{"formula": "LiZnGa2", "sg": "P4/mmm, tetragonal", "xc": "phonons alone in PBEsol, at 300 K", "electron mean free path at room temperature [nm]": 11.9}